Calculated properties

- HfAlScMgN4 in P2/m: r²SCAN mean nearest-neighbour (NN) distance of scandium for a coordination number of 6 2.181 Å, mean nearest-neighbour (NN) distance of aluminum for a coordination number of 6 2.156 Å
- Sc5LaO9 in Cm: HSE06 mean nearest-neighbour (NN) distance of scandium for a coordination number of 6 2.166 Å, mean nearest-neighbour (NN) distance of lanthanum for a coordination number of 6 2.393 Å